First-principles data

Compound; Symmetry; Theory; Directionally averaged Drude plasma energy [eV]
WMo3C4; P-6m2; r²SCAN, from the Fermi surface; 3.91